V_Al near the SiO2/Al0.25Ga0.75N interface on the polar faces of Al0.25Ga0.75N, 0.6 Å into the Al0.25Ga0.75N from interface 1, the metal face, (0001), of Al0.25Ga0.75N against SiO2, at a site bonded to 3 N + 1 O
functional: HSE06
remark: one site in one model; includes a wider rearrangement of the stack; this method missed its lab check
thermodynamic charge transition level ε(+2/-1) referenced to the Al0.25Ga0.75N valence band maximum: 1.68 eV
distance below the Al0.25Ga0.75N CBM of the Fermi level at which charge states +2 and -1 have equal formation energy: 2.04 eV
thermodynamic charge-state transition energy (+2/-1) measured from the valence band top of amorphous SiO2: 2.66 eV
(+2/-1) charge transition level below the CBM of amorphous SiO2: 4.81 eV

V_Al near the Si3N4/Al0.25Ga0.75N interface on the polar faces of Al0.25Ga0.75N, 1.4 Å into the Al0.25Ga0.75N from interface 2 (N-face (000-1) Al0.25Ga0.75N against Si3N4), site bonded to 4 N
functional: TASK
remark: one site in one model; includes a wider rearrangement of the stack; the same calculation in HSE06 missed its lab check
thermodynamic charge transition level ε(+3/+1) referenced to the Al0.25Ga0.75N valence band maximum: 0.76 eV
thermodynamic charge transition level ε(+1/-1) referenced to the Al0.25Ga0.75N valence band maximum: 1.35 eV